Computed values

## TiAl2 [Cmmm], Pb replacing Al (Pb_Al) (site 3 of 3), 1 of 24 replaced
HSE06 results
density of states within about 0.4 eV of the Fermi level: 0.304 states/eV per atom

## BaPd2Sb2 [P4/nmm], (100) surface plane, slab thickness = 9.4 Å
HSE06 results
density of states within about 0.2 eV of the Fermi level: 0.392 states/eV per atom

## Sn2Ge2Si3C [Pm]
SevenNet-l3i5 (machine-learned potential) results
volume: 22.0 Å³/atom

## HfTiN [P3m1], (11-20) surface plane, slab thickness = 9.3 Å
PBEsol results
density of states within about 0.2 eV of the Fermi level: 0.825 states/eV per atom